DFT results

[HSE06] wurtzite GaN [P63mc], As on N's site next to Ca on Ga's site, charge +2, spin 1/2, about C1 symmetry, nucleus: Ga with 3 N at 1.91 to 1.93 Å and 1 As at 2.36 Å, 2.36 Å from the atom with the most spin: quadrupole coupling eQVzz/h of ⁶⁹Ga = 26.1 MHz, field-gradient asymmetry η = 0.14, net spin on the atom (in its Voronoi cell) = 0.031 electrons, net p spin on the atom (in its PAW sphere) = 0.014 electrons, net d spin on the atom (in its PAW sphere) = 0.006 electrons
[DD-PBE0 on HSE06 geometries] beta-gallium oxide, cadmium-on-gallium substitution, charge +1, spin 1, on the Ga site with 6 O at a mean 2.00 Å, about Cs symmetry, nucleus: Ga with 4 O at 1.82 to 1.88 Å, 1.88 Å from the atom with the most spin, mean of 2 alike: quadrupole coupling eQVzz/h of ⁶⁹Ga = 18.2 MHz, net spin on the atom (in its Voronoi cell) = -0.004 electrons